Computed values

At the HISS level, B on Si's site next to C on N's site in beta-Si3N4 (space group P63/m) (on the N site with 3 Si neighbours at a mean 1.74 Å, net spin 1 μB at charge -1 and 0 μB at charge -2, in a metastable form at charge -1) (remark: the pair isn't bound at some charges; such values missed their lab check) shows a FWHM at 0 K of the luminescence from electron capture by a centre of charge -1 of 0.64 eV and a FWHM at 0 K of the luminescence from hole capture by a centre of charge -2 of 0.66 eV. At the r2SCAN meta-GGA level, the Si_Hf–W_Hf complex in monoclinic HfO2 (net magnetization 0 μB (q = +2), 1 μB (q = +1)) (remark: such values missed their lab check) shows a FWHM at 0 K of the luminescence from electron capture by a centre of charge +2 of 0.52 eV. According to HISS, Ti on Ge's site in α-quartz GeO2 (space group P3121) (net spin 1 μB at charge +1 and 0 μB at charge 0) (remark: the same atoms are lower as another defect; such values missed their lab check) has a FWHM at 0 K of the luminescence from electron capture by a centre of charge +1 of 0.65 eV. According to HSE06 hybrid DFT, the Cl_C–F_i complex in 4H-CSi (C_h site, net magnetic moment 1 μB when the charge is +1 and 0 μB when it is 0) (remark: such values missed their lab check) has a FWHM at 0 K of the luminescence from hole capture by a centre of charge 0 of 0.44 eV. According to HISS, Bi on Ga's site in zinc-blende GaAs (space group F-43m) (net spin 1 μB at charge +1 and 0 μB at charge 0) (remark: such values missed their lab check) has a FWHM at 0 K of the luminescence from electron capture by a centre of charge +1 of 0.12 eV and a FWHM at 0 K of the luminescence from hole capture by a centre of charge 0 of 0.12 eV. At the HISS level, a Tc_Si center in α-quartz O2Si (space group P3221, No. 154) (net magnetization 1 μB (q = +2), 2 μB (q = +1)) (remark: such values missed their lab check) shows a FWHM at 0 K of the luminescence from electron capture by a centre of charge +2 of 0.66 eV. At the HSE06 hybrid DFT level, the Au_Si–N_Si complex in Si (net magnetization 1 μB (q = +1), 2 μB (q = 0)) (remark: the spin is unsure; such values missed their lab check) shows a FWHM at 0 K of the luminescence from electron capture by a centre of charge +1 of 0.11 eV. At the HSE06 hybrid DFT level, a Fe_Sn center in tetragonal rutile O2Sn (net magnetization 4 μB (q = 0), 5 μB (q = -1)) (remark: such values missed their lab check) shows a FWHM at 0 K of the luminescence from electron capture by a centre of charge 0 of 0.61 eV. According to r2SCAN meta-GGA, a Co_Al center in AlN (net magnetization 5 μB (q = +1), 4 μB (q = 0)) (remark: such values missed their lab check) has a FWHM at 0 K of the luminescence from electron capture by a centre of charge +1 of 0.52 eV. At the HSE06 hybrid DFT level, a Co_Ti center in anatase O2Ti (net magnetization 3 μB (q = +2), 2 μB (q = +1), metastable geometry for q = +1) (remark: the same atoms are lower as another defect; the spin is unsure; such values missed their lab check) shows a FWHM at 0 K of the luminescence from electron capture by a centre of charge +2 of 0.52 eV. According to HSE06 hybrid DFT, interstitial H in ZnTe (space group F-43m) (net spin 0 μB at charge +1 and 1 μB at charge 0) (remark: one charge is never the lowest (negative U); such values missed their lab check) has a FWHM at 0 K of the luminescence from hole capture by a centre of charge 0 of 0.23 eV. According to DD-r2SCAN, an Ag_Hf center in ordered Hf0.5Zr0.5O2 (space group Pc, No. 7) (net magnetization 1 μB (q = -2), 0 μB (q = -3)) (remark: such values missed their lab check) has a FWHM at 0 K of the luminescence from electron capture by a centre of charge -2 of 0.58 eV. According to r2SCAN meta-GGA, the Cd_Ga–v_Ga complex in GaN (net magnetization 2 μB (q = -2), 1 μB (q = -3)) (remark: the pair isn't bound at some charges; such values missed their lab check) has a FWHM at 0 K of the luminescence from hole capture by a centre of charge -3 of 0.30 eV. According to HSE06 hybrid DFT, Ag on Ti's site in tetragonal SrTiO3 (space group I4/mcm) (net spin 1 μB at charge 0 and 2 μB at charge -1) (remark: one charge is never the lowest (negative U); depends on the cell's size; may include a distortion of the host itself; such values missed their lab check) has a FWHM at 0 K of the luminescence from electron capture by a centre of charge 0 of 0.60 eV. At the HISS level, a Ti_Ga center in GaSb (net magnetization 1 μB (q = 0), 2 μB (q = -1)) (remark: such values missed their lab check) shows a FWHM at 0 K of the luminescence from electron capture by a centre of charge 0 of 0.08 eV and a FWHM at 0 K of the luminescence from hole capture by a centre of charge -1 of 0.08 eV. According to DD-r2SCAN, Ga on In's site next to a vacancy of In in bixbyite In2O3 (space group Ia-3) (on the In site with 6 O neighbours at a mean 2.19 Å and the In site with 6 O neighbours at a mean 2.19 Å, net spin 1 μB at charge -2 and 0 μB at charge -3, in a metastable form at charge -3) (remark: one charge is never the lowest (negative U); the host also self-traps holes; such values missed their lab check) has a FWHM at 0 K of the luminescence from hole capture by a centre of charge -3 of 0.47 eV. According to r2SCAN meta-GGA, a Pt_C center in C (space group Fd-3m, No. 227) (net magnetization 2 μB (q = 0), 3 μB (q = -1), metastable geometry for q = 0) (remark: such values missed their lab check) has a FWHM at 0 K of the luminescence from electron capture by a centre of charge 0 of 0.18 eV. At the r2SCAN meta-GGA level, a vacancy of O next to a vacancy of O in α-Al2O3 (space group R-3c) (net spin 1 μB at charge -1 and 0 μB at charge -2) (remark: such values missed their lab check) shows a FWHM at 0 K of the luminescence from hole capture by a centre of charge -2 of 0.62 eV. According to HISS, a v_B center in h-BN (net magnetization 1 μB (q = -2), 0 μB (q = -3), metastable geometry for q = -3) (remark: an unsure charge correction; such values missed their lab check) has a FWHM at 0 K of the luminescence from hole capture by a centre of charge -3 of 0.47 eV. At the HISS level, Cl on O's site in cubic Y2O3 (space group Ia-3) (net spin 1 μB at charge 0 and 2 μB at charge -1) (remark: the host also self-traps holes; such values missed their lab check) shows a FWHM at 0 K of the luminescence from hole capture by a centre of charge -1 of 0.57 eV. At the r2SCAN meta-GGA level, the B_Ge–N_Ge complex in Ge (net magnetization 0 μB (q = 0), 1 μB (q = -1)) (remark: the pair isn't bound at some charges; such values missed their lab check) shows a FWHM at 0 K of the luminescence from hole capture by a centre of charge -1 of 0.08 eV. At the DD-r2SCAN level, Si on La's site in hexagonal La2O3 (space group P-3m1) (net spin 1 μB at charge 0 and 0 μB at charge -1, in a metastable form at charge -1) (remark: one charge is never the lowest (negative U); depends on the cell's size; the host also self-traps holes; such values missed their lab check) shows a FWHM at 0 K of the luminescence from hole capture by a centre of charge -1 of 0.42 eV. According to HISS, Li on Ga's site next to a vacancy of O in beta-Ga2O3 (space group C2/m) (on the O site with 3 Ga neighbours at a mean 1.91 Å and the Ga site with 6 O neighbours at a mean 2.00 Å, net spin 1 μB at charge -1 and 0 μB at charge -2, in a metastable form at charge -2) (remark: one charge is never the lowest (negative U); one vibration describes it poorly; the host also self-traps holes; such values missed their lab check) has a FWHM at 0 K of the luminescence from hole capture by a centre of charge -2 of 0.54 eV. At the HSE06 hybrid DFT level, Cr on Zn's site in zinc-blende ZnS (space group F-43m) (net spin 4 μB at charge 0 and 5 μB at charge -1) (remark: such values missed their lab check) shows a FWHM at 0 K of the luminescence from electron capture by a centre of charge 0 of 0.20 eV and a FWHM at 0 K of the luminescence from hole capture by a centre of charge -1 of 0.20 eV. At the DD-r2SCAN level, a Nb_Mg center in MgO (net magnetization 1 μB (q = +2), 2 μB (q = +1)) (remark: such values missed their lab check) shows a FWHM at 0 K of the luminescence from electron capture by a centre of charge +2 of 0.80 eV. At the HISS level, a C_O center in baddeleyite (O2Zr) (on O bonded to 3 Zr at 2.09 Å on average, magnetization 1 μB per cell at charge +5 and 0 μB per cell at charge +4, not the lowest-energy form at charge +4) (remark: it has rearranged away from the named sites; one charge is never the lowest (negative U); the host also self-traps holes; such values missed their lab check) shows a FWHM at 0 K of the luminescence from hole capture by a centre of charge +4 of 0.66 eV. At the HISS level, Fe on Si's site in Si2N2O (space group Cmc21) (net spin 4 μB at charge 0 and 5 μB at charge -1) (remark: such values missed their lab check) shows a FWHM at 0 K of the luminescence from electron capture by a centre of charge 0 of 0.69 eV. According to HISS, Cu on Zn's site next to a vacancy of Zn in wurtzite ZnO (space group P63mc) (net spin 2 μB at charge -1 and 1 μB at charge -2, in a metastable form at charge -1) (remark: such values missed their lab check) has a FWHM at 0 K of the luminescence from electron capture by a centre of charge -1 of 0.46 eV and a FWHM at 0 K of the luminescence from hole capture by a centre of charge -2 of 0.38 eV. At the HSE06 hybrid DFT level, a Ti_Hf center in HfO4Si (space group I41/amd, No. 141) (net magnetization 1 μB (q = -1), 2 μB (q = -2)) (remark: such values missed their lab check) shows a FWHM at 0 K of the luminescence from hole capture by a centre of charge -2 of 0.56 eV. According to r2SCAN meta-GGA, a Pd_Ga center in GaP (net magnetization 2 μB (q = +1), 3 μB (q = 0)) (remark: the spin is unsure; such values missed their lab check) has a FWHM at 0 K of the luminescence from electron capture by a centre of charge +1 of 0.11 eV.